We ran PBE+D3(BJ) on monoclinic HfPtSe<sub>3</sub>Te [Pm] and found that its unit-cell edge length a is 6.076 angstrom, its b-axis lattice constant is 3.770 angstrom, its lattice parameter c is 12.29 angstrom, its theoretical density is 8.709 g/cc, its average nearest-neighbor distance ⟨d<sub>NN</sub>⟩ is 2.591 angstrom and its β angle of the conventional unit cell is 90.92 degrees. We ran LDA on the (001) face of orthorhombic PdAu<sub>2</sub> [Cmcm] (film 10.3 angstroms in thickness) (remark: doubtful: it includes the strain energy of another functional's geometry) and found that its γ<sub>surf</sub> is 1.9 J/m2. When the (010) face of orthorhombic Ta<sub>2</sub>W<sub>3</sub> [Fmmm] (film 6.8 angstroms in thickness) is calculated with GGA-PBEsol, the γ<sub>surf</sub> is 3.3 J/m2. When the (100) face of rutile (TiO<sub>2</sub>) (film 6.9 angstroms in thickness) is calculated with HSEsol, the computed bandgap energy is 3.7 eV. Experiment gives bulk TiO2 (rutile, P42/mnm) a band gap of 3.0 eV (bulk). We ran PET-OMat-S (machine-learned potential) on 2H-LiNbS<sub>2</sub> and found that its formation energy per atom is -1.3 eV/atom. We ran PET-OMat-S (machine-learned potential) on the (100) face of monoclinic CoNi<sub>6</sub> [C2/m] (film 9.9 angstroms in thickness) and found that its γ<sub>surf</sub> is 2.3 J/m2. When a (11-20) film of Ta2CS (about 8 Å thick (on the ordered crystal's own axes), with B for the outermost C) is calculated with GGA-PBE, the work function Φ is 4.4 eV. We ran GGA-PBE on the (010) face of orthorhombic W<sub>4</sub>Ag [Fmmm] (film 4.5 angstroms in thickness) and found that its γ<sub>surf</sub> is 2.3 J/m2.